When O on C's site with added H near the interface of nitrided SiO2 on the polar faces of 4H-SiC (4H-SiC (0001) Si-face/SiO2 after nitridation, interface 1, 3.3 Å into the 4H-SiC) is calculated with DFT-HSE06 (remark: one site in one model), the net spin moment (charge state 0) is 1 μB and the largest Hirshfeld spin of one atom, on Si (charge state 0) is 0.27 μB.
When a regular O atom (as a self-trapping site) near the interface of amorphous HfO2 on amorphous SiO2 (site in the amorphous HfO2 film, 4.6 Å off interface 2, CN = 2 (Hf)) is calculated with DFT-HSE06 (remark: one site in one model), the net spin moment (charge state +1) is 1 μB and the largest Hirshfeld spin of one atom, on O (charge state +1) is 0.78 μB.